DFT results

| compound | case | theory | lowest zone-centre optic mode frequency (negative when imaginary) [1/cm] |
|---|---|---|---|
| c-BAs | +2% (110) biaxial strain | DFT-HSE06 | 684.0 |